{"compound": "RhNi4Al5", "space_group": "#123", "method": "HSE06", "remark": "doubtful: it includes the strain energy of another functional's geometry", "formation energy [eV/atom]": -0.84}
{"compound": "LaMnRuC2", "space_group": "#119", "system": "neutral Ru monovacancy, 25-atom supercell", "method": "r2SCAN", "spin polarisation near the Fermi level [%]": -2.95, "net spin moment of the cell [μB]": 11.57, "largest spin moment on one atom [μB]": 2.802}
{"compound": "FeCo4Ni", "space_group": "#156", "system": "(11-20) slab, 7.4 Å thick", "method": "PBEsol", "spin polarisation near the Fermi level [%]": -70.08, "largest spin moment on one atom [μB]": 2.889}
{"compound": "Nb3O2N", "space_group": "#123", "method": "rev-vdW-DF2", "density of states within about 0.4 eV of the Fermi level [states/eV per atom]": 0.253}